First-principles data

According to r²SCAN, NaAgCdGeSe4 (No. 82) (+0.5% [100] uniaxial strain) has a softest optical mode frequency at q = 0 (negative if unstable) of 28.52 cm^-1.
According to rev-vdW-DF2, Ti3Rh2Pt (No. 123) has an atomic volume of 15 Å3/atom.